{"formula": "gas-phase dissociation MoCl(OMe) → Mo(OMe) + Cl", "xc": "r²SCAN-D4//ωB97X-D3(BJ)", "remark": "not checked against measurements", "bond dissociation energy at 0 K [eV]": 4.31}
{"formula": "gas-phase dissociation HfMe → Hf + CH3", "xc": "ωB97M-V//ωB97X-D3(BJ)", "remark": "not checked against measurements; an atom's spin-orbit lowering may be too small", "bond dissociation energy at 0 K [eV]": 2.97}
{"formula": "the gas-phase dissociation TaO(OMe)2 → Ta(OMe)2 + O", "xc": "B2GP-PLYP-D3(BJ)//ωB97X-D3(BJ)", "remark": "not checked against measurements; a ground state's spin is unsure", "bond dissociation energy at 0 K [eV]": 7.79}
{"formula": "gas-phase dissociation WMe3 → WMe2 + CH3", "xc": "CCSD(T)//ωB97X-D3(BJ)", "remark": "not checked against measurements", "bond dissociation energy at 0 K [eV]": 2.94}
{"formula": "gas-phase dissociation SnF4(NHMe2) → SnF3(NHMe2) + F", "xc": "B2GP-PLYP-D3(BJ)//ωB97X-D3(BJ)", "remark": "not checked against measurements", "bond dissociation energy at 0 K [eV]": 4.78}
{"formula": "the gas-phase dissociation AsH2(SiH3) → AsH(SiH3) + H", "xc": "r²SCAN-D4//ωB97X-D3(BJ)", "remark": "not checked against measurements", "bond dissociation energy at 0 K [eV]": 3.03}
{"formula": "dissociation of gaseous RuF(NH2) into RuF and NH2", "xc": "CCSD(T)//ωB97X-D3(BJ)", "remark": "not checked against measurements", "bond dissociation energy at 0 K [eV]": 3.50}
{"formula": "gas-phase dissociation SiH3(StBu) → SiH2(StBu) + H", "xc": "r²SCAN-D4//ωB97X-D3(BJ)", "remark": "not checked against measurements", "bond dissociation energy at 0 K [eV]": 3.57}
{"formula": "the gas-phase dissociation TiEtCl → TiCl + C2H5", "xc": "ωB97M-V//ωB97X-D3(BJ)", "remark": "not checked against measurements", "bond dissociation energy at 0 K [eV]": 2.54}
{"formula": "the gas-phase dissociation CHF2CN → CHFCN + F", "case": "parent molecule: difluoroacetonitrile", "xc": "CCSD(T)//ωB97X-D3(BJ)", "remark": "not checked against measurements", "bond dissociation energy at 0 K [eV]": 4.57}
{"formula": "dissociation of gaseous TiCl2(NH2) into TiCl2 and NH2", "xc": "r²SCAN-D4//ωB97X-D3(BJ)", "remark": "not checked against measurements", "bond dissociation energy at 0 K [eV]": 3.92}
{"formula": "the gas-phase dissociation MoOCl3 → MoOCl2 + Cl", "xc": "PBE0-D3(BJ)//ωB97X-D3(BJ)", "remark": "not checked against measurements", "bond dissociation energy at 0 K [eV]": 3.34}
{"formula": "unimolecular decomposition of HfH2F2(g) to HfHF2(g) and H(g)", "xc": "r²SCAN-D4//ωB97X-D3(BJ)", "remark": "not checked against measurements", "bond dissociation energy at 0 K [eV]": 3.32}
{"formula": "dissociation of gaseous SiF(OSiH3) into SiF and SiH3O", "xc": "CCSD(T)//ωB97X-D3(BJ)", "remark": "not checked against measurements", "bond dissociation energy at 0 K [eV]": 5.74}
{"formula": "gas-phase dissociation HfCl2(NMe2)2 → HfCl(NMe2)2 + Cl", "xc": "ωB97M-V//ωB97X-D3(BJ)", "remark": "not checked against measurements", "bond dissociation energy at 0 K [eV]": 5.53}
{"formula": "unimolecular decomposition of MoFCl2(g) to MoCl2(g) and F(g)", "xc": "r²SCAN-D4//ωB97X-D3(BJ)", "remark": "not checked against measurements", "bond dissociation energy at 0 K [eV]": 5.29}
{"formula": "gas-phase dissociation InMe(PH3) → In(PH3) + CH3", "xc": "CCSD(T)//ωB97X-D3(BJ)", "remark": "not checked against measurements", "bond dissociation energy at 0 K [eV]": 2.30}
{"formula": "gas-phase dissociation GaMe3(NH3) → GaMe3 + NH3", "xc": "B2GP-PLYP-D3(BJ)//ωB97X-D3(BJ)", "remark": "not checked against measurements", "bond dissociation energy at 0 K [eV]": 0.68}
{"formula": "unimolecular decomposition of ZnClI(g) to ZnCl(g) and I(g)", "xc": "CCSD(T)//ωB97X-D3(BJ)", "remark": "not checked against measurements", "bond dissociation energy at 0 K [eV]": 3.30}
{"formula": "gas-phase dissociation ZnEt(OH) → ZnEt + OH", "xc": "PBE0-D3(BJ)//ωB97X-D3(BJ)", "remark": "not checked against measurements", "bond dissociation energy at 0 K [eV]": 4.15}
{"formula": "gas-phase dissociation SiPhF3 → SiF3 + Ph", "xc": "B2GP-PLYP-D3(BJ)//ωB97X-D3(BJ)", "remark": "not checked against measurements", "bond dissociation energy at 0 K [eV]": 4.71}
{"formula": "gas-phase dissociation BMeBr → BMe + Br", "xc": "ωB97M-V//ωB97X-D3(BJ)", "remark": "not checked against measurements", "bond dissociation energy at 0 K [eV]": 3.12}
{"formula": "the gas-phase dissociation Rh(cod) → Rh + cod", "case": "cod: 1,5-cyclooctadiene", "xc": "PBE0-D3(BJ)//ωB97X-D3(BJ)", "remark": "not checked against measurements; a ground state's spin is unsure; an atom's spin-orbit lowering may be too small", "bond dissociation energy at 0 K [eV]": 2.82}
{"formula": "gas-phase dissociation Ta(NEt)Cl3 → TaCl3 + NEt", "xc": "ωB97M-V//ωB97X-D3(BJ)", "remark": "not checked against measurements; a ground state's spin is unsure; spin-contaminated", "bond dissociation energy at 0 K [eV]": 5.94}